First-principles data

At the r2SCAN level, CdRhSr₂ [P2₁/m] shows a hyperbolic bandwidth of 0.00 eV, a CIE 1976 a,b chroma of 1, a L* value of 78, an a* of 0.00, a CIE 1976 colour parameter b* of -1 and a minimum plasma frequency over polarization directions of 2.45 eV.

According to r2SCAN+rVV10, RbNa2As [Fm-3m] has a mean atomic volume of 25.8 Å³/atom.

According to r2SCAN+rVV10, HgCdSn2P4 [I-4] (temperature: 300) has a largest principal value of the r2SCAN BTE lattice thermal conductivity tensor at 300 K of 4.95 W/(m·K), a directionally averaged lattice thermal conductivity κ_l at 300 K for a monoisotopic composition (Peierls–Boltzmann equation, r2SCAN) of 4.89 W/(m·K), a four-phonon scattering fraction for heat-carrying modes at 300 K from the Boltzmann transport equation with r2SCAN of 21.6 %, a thermal-conductivity-weighted median phonon mean free path at 300 K from r2SCAN BTE calculations of 118.2 nm, an aa component of the lattice thermal conductivity tensor at 300 K (BTE with r2SCAN force constants) of 4.95 W/(m·K) and a lattice thermal cond. κ_latt ∥ b (T = 300 K, r2SCAN, Boltzmann eq.) of 4.95 W/(m·K).

At the r2SCAN+rVV10 level, NaGe₃O [R-3m] shows a mean atomic volume of 18.9 Å³/atom.

At the r2SCAN level, PdY [Cmcm] shows a mean atomic volume of 22.3 Å³/atom.

At the r2SCAN+rVV10 level, Sn₂PbGeTe₄ [Cm] shows a mean atomic volume of 31.4 Å³/atom.

At the r2SCANh level, Zn₁₀Si₉As₁₆Te₄ [I-4] shows a mean atomic volume of 22.6 Å³/atom.

At the PBEsol level, Au₂Ag₈CaK(001) surface [Pmmm] (alternative termination) shows an E_surf of 0.73 J/m^2.

At the r2SCAN level, ZnHgGeS₄ [I-4] shows a ΔE_f of -0.49 eV/atom.

According to r2SCAN, Ti₆C₅ [C2/m] has a minimum over directions of the r2SCAN phonon-limited resistivity ρ at 300 K of 14.23 μΩ cm.

At the r2SCAN level, ordered Sn₀.₇₅Ge₀.₂₅Te [R3m] shows a shear modulus of 19 GPa and a Young's modulus E of 46 GPa.

At the Boltzmann equation in r2SCAN level, Ta₇YO₁₉ [P-6c2] (temperature: 300) shows a r2SCAN average phonon linewidth-to-frequency ratio at 300 K of 4.5 % and a coherence fraction κ_C/(κ_P + κ_C) at 300 K from r2SCAN BTE calculations of 33.89 %.

According to r2SCAN, Mg6GeSb [P4/nmm] has a mean atomic volume of 23.6 Å³/atom.

According to r2SCAN+rVV10, HgSeS [P213] has a mean atomic volume of 23.6 Å³/atom.

At the r2SCAN level, ScMn₃O₆ [Ibca] shows a shear modulus of 74 GPa and a Young's modulus E of 195 GPa.

At the r2SCAN level, SnOsZrMg(110) surface [F-43m] shows an E_surf of 1.58 J/m^2.